Formula & Space group & System & Theory & Remark & Result \\
\hline
GeSb$_2$SeTe$_3$ & No. 160 & atomically thin sheet, 1L & WC & - & m$_h$* (harmonic average over directions) 0.876 m0 \\
Hf3TiSi2C6 & P31m & - & LDA & - & m$_h$* (harmonic average over directions) 0.607 m0 \\
BN & P-6m2 & sheet, 2 layers & GLLB-SC & - & m$_h$* (harmonic average over directions) 3.016 m0 \\
AlIn$_2$Ga$_3$P$_6$ & No. 8 & - & revPBE+D3(BJ) & - & m$_h$* (harmonic average over directions) 0.232 m0; ΔE$_{mix}$ vs. Cm InGaP$_2$ and Cm AlGaP$_2$ 13.81 meV per atom \\
In$_2$AlGaO$_6$ & No. 146 & - & GGA-PBEsol & - & m$_h$* (harmonic average over directions) 1.664 m0; maximum zone-centre phonon frequency ω$_{max}$ of the modelled cell 652.4 cm^-1; ΔE$_{mix}$ vs. R3c InAlO$_3$ and R3c InGaO$_3$ 3.814 meV per atom \\
Sb$_4$S$_3$Se$_3$ & No. 10 & atomically thin sheet, 1L & r²SCAN+D3(BJ) & - & m$_h$* (harmonic average over directions) 0.455 m0 \\
Li$_4$Ga$_2$AlInO$_8$ & No. 5 & - & AM05 & - & m$_h$* (harmonic average over directions) 1.800 m0 \\
GaAlS$_3$ & No. 12 & - & r²SCAN & doubtful & m$_h$* (harmonic average over directions) 0.521 m0 \\
InGa$_3$Se$_4$ & No. 8 & atomically thin sheet, N = 2 layers & rev-vdW-DF2 & - & m$_h$* (harmonic average over directions) 2.056 m0 \\
Li2TaNbO6 & C2 & - & GGA-PBE & doubtful & m$_h$* (harmonic average over directions) 1.464 m0 \\
NaAg$_3$I$_4$ & No. 215 & - & RPBE & - & m$_h$* (harmonic average over directions) 0.730 m0; shear modulus (VRH average) 3.66 GPa; VRH Young's modulus 10.23 GPa; maximum zone-centre phonon frequency ω$_{max}$ of the modelled cell 144.7 cm^-1; ΔE$_{mix}$ vs. F-43m AgI and F-43m NaI 1.988 meV per atom \\
SnGe$_2$O$_6$ & No. 5 & - & r²SCAN & doubtful & m$_h$* (harmonic average over directions) 4.874 m0 \\
Mo$_2$S$_3$Te & No. 8 & atomically thin sheet, 1L & PBE+D3(BJ) & doubtful & m$_h$* (harmonic average over directions) 0.777 m0 \\
Na$_4$O$_{12}$I$_3$Br & No. 146 & - & GGA-PBEsol & doubtful & m$_h$* (harmonic average over directions) 2.684 m0 \\
SnSi$_5$Ge$_6$ & No. 8 & - & mBJ & - & m$_h$* (harmonic average over directions) 0.182 m0 \\
YScTaNbO$_8$ & No. 3 & - & r²SCAN & doubtful & m$_h$* (harmonic average over directions) 2.064 m0 \\
InGa$_2$Al$_2$As$_5$ & No. 8 & - & LDA & - & m$_h$* (harmonic average over directions) 0.127 m0 \\
matlockite-type BaFCl & P4/nmm & - & PBE+D3 & - & m$_h$* (harmonic average over directions) 1.822 m0 \\
Ga$_3$Al$_2$PSb$_3$As & No. 8 & - & GGA-PBEsol & - & m$_h$* (harmonic average over directions) 0.110 m0 \\
In$_3$GaTe$_4$ & No. 6 & atomically thin sheet, 1L & PBEsol+D3(BJ) & - & m$_h$* (harmonic average over directions) 3.325 m0 \\
CdPSe$_3$ & No. 148 & atomically thin sheet, N = 2 layers & rev-vdW-DF2 & - & m$_h$* (harmonic average over directions) 0.570 m0 \\
Sb2SeTe2 & Pm & sheet, 1 layer & LDA & - & m$_h$* (harmonic average over directions) 0.595 m0 \\
Hf$_2$ZrSnO$_8$ & No. 6 & - & GGA-PBEsol & doubtful & m$_h$* (harmonic average over directions) 1.293 m0 \\
InAl$_2$GaO$_6$ & No. 146 & - & GGA-PBE & doubtful & m$_h$* (harmonic average over directions) 1.677 m0 \\
Al5GaN6 & P31m & - & PW91 & - & m$_h$* (harmonic average over directions) 0.647 m0 \\
Ga$_2$AlP$_2$As & No. 156 & - & PW91 & - & m$_h$* (harmonic average over directions) 0.193 m0 \\
Sr$_4$Se$_3$S & No. 221 & - & GGA-PBEsol & - & m$_h$* (harmonic average over directions) 0.415 m0; shear modulus (VRH average) 30.45 GPa; VRH Young's modulus 75.16 GPa; maximum zone-centre phonon frequency ω$_{max}$ of the modelled cell 165.1 cm^-1; ΔE$_{mix}$ vs. Fm-3m SrSe and Fm-3m SrS 10.31 meV per atom; polycrystalline Poisson's ratio ν (Hill average) 0.234 \\
Ga2SeS & P3m1 & sheet, 2 layers & PBE+D3(BJ) & - & m$_h$* (harmonic average over directions) 2.521 m0 \\
AuBr & No. 138 & atomically thin sheet, N = 4 layers & r²SCAN+D3(BJ) & doubtful & m$_h$* (harmonic average over directions) 0.498 m0 \\
Cd3ZnS2Te2 & Cmm2 & - & GGA-PBE & - & m$_h$* (harmonic average over directions) 0.184 m0 \\
Sc3In2GaN6 & P2/m & - & GGA-PBEsol & doubtful & m$_h$* (harmonic average over directions) 0.558 m0 \\
TaVMoO8 & - & sheet & GGA-PBE & - & m$_h$* (harmonic average over directions) 5.087 m0; mixing energy relative to isostructural V$_2$MoO$_8$ and Ta$_2$MoO$_8$ sheets 5.266 meV per atom \\